When an O atom (of a hydroxyl; neighbours In at 2.18 Å (which has 5 O), In at 2.25 Å (5 O), In at 2.29 Å (6 O); H at 1.007 Å; 1.01 Å from the defect) at interstitial H (charge +1; as a hydroxyl; nearest metals In at 2.5 Å, In at 2.7 Å, In at 2.7 Å, Ga at 2.8 Å and Ga at 2.9 Å) in amorphous oxide of In and Ga in the atomic ratio 3:1 is calculated with r2SCAN ΔSCF (remark: a learned potential made the glass; includes a lasting rearrangement of the glass; without the cell's charged background, about 0.2 eV higher per unit of positive charge), the E$_{B}$(O 1s) − ⟨E$_{B}$(O 1s, defect-free film)⟩ is 1.72 eV. When the O atom (of those within 4 Å) whose 1s level changes most at an O vacancy holding one H (charge -1; with two electrons trapped on metals) in amorphous oxide of Ga and Zn in the atomic ratio 5:1 is calculated with r2SCAN ΔSCF (remark: not checked against measurements; a learned potential made the glass; without the cell's charged background, about 0.2 eV higher per unit of positive charge; most sites are probably less stable than at charge +1), the mean O 1s core-level binding-energy shift over 6 sites (relative to the O mean in the defect-free film) is -0.46 eV, the O 1s core-level shift (CLS) from the mean O 1s BE of the defect-free film, minimum across 6 sites is -1.13 eV and the O 1s chemical shift with respect to the average O 1s binding energy in the defect-free film, highest of 6 sites is 0.27 eV. We ran r2SCAN ΔSCF on an O atom (neighbours Zn at 1.94 Å (which has 4 O), In at 2.09 Å (5 O), In at 2.24 Å (6 O), Zn at 2.27 Å (4 O); 1.68 Å from the defect) at an O vacancy (charge +2; the missing O was bonded to 1 In and 3 Zn; nearest metals Zn at 1.9 Å, In at 2.1 Å, Zn at 2.2 Å, Zn at 3.1 Å and Zn at 3.2 Å) in amorphous oxide of In and Zn in the atomic ratio 1:1 (remark: not checked against measurements; a learned potential made the glass; without the cell's charged background, about 0.2 eV higher per unit of positive charge) and found that its E$_{B}$(O 1s) − ⟨E$_{B}$(O 1s, defect-free film)⟩ is 0.68 eV. When an O atom (bonded to C and Si, and to Ru of the surface; one of 3 alike) of intact adsorbed Si(OEt)4 on clean Ru(0001) (coverage 0.99 per nm²) is calculated with RPBE ΔSCF on r2SCAN+rVV10 geometries (remark: not checked against measurements; the hole is probably overscreened in this small cell), the core-level O 1s binding-energy shift (relative to O bonded to C and Si in gaseous Si(OEt)4, after adding the adsorbate-free surface's work function) is 0.49 eV.